DFT results

rev-vdW-DF2 gives GaPd₂SrSi (P4/nmm, tetragonal) a density of states within about 0.4 eV of the Fermi level of 0.552 states/eV per atom.
hybrid DFT (HSE06) gives AlNi₂ (Pnma, orthorhombic) a density of states within about 0.4 eV of the Fermi level of 0.358 states/eV per atom.
DFT-LDA predicts that Cr2B (I4/mcm) has a density of states within about 0.4 eV of the Fermi level of 0.833 states/eV per atom.
DFT (r2SCAN) gives Sb on the Cu site (SbCu) in CuAg₂SiS₄ (I-4, tetragonal) (1/4 substitution) a density of states within about 0.4 eV of the Fermi level of 0.464 states/eV per atom.
DFT-LDA predicts that Y on the Ru site (YRu) in B2 AlRu (1/16 substitution) has a density of states within about 0.4 eV of the Fermi level of 0.769 states/eV per atom.
hybrid DFT (HSE06) gives a neutral vacant Ta site (VTa) (site 2 of 2) in TiTa₂C₃ (P-3m1, trigonal) (48 atoms/cell) a density of states within about 0.4 eV of the Fermi level of 0.202 states/eV per atom.
hybrid DFT (HSE06) predicts that Sc on the Y site (ScY) (site 3 of 3) in Ag₄Y₃Mg (P4/mmm, tetragonal) (1/12 substitution) has a density of states within about 0.4 eV of the Fermi level of 0.595 states/eV per atom.
r2SCAN+D3(BJ)-ATM predicts that a neutral Hf vacancy (next to 3 C and 1 N) in Hf2CN (R3m) (28-atom cell) has a density of states within about 0.4 eV of the Fermi level of 0.220 states/eV per atom.